Compound; Space group; Method; Hill-averaged Poisson ratio; Longitudinal sound velocity v_l (polycrystalline) [km s⁻¹]; v_t (polycrystal) [km s⁻¹]; Debye temperature from elastic constants [K]
CuNi; Pmma, orthorhombic; HSE; 0.334; 5.231; 2.612; 390.5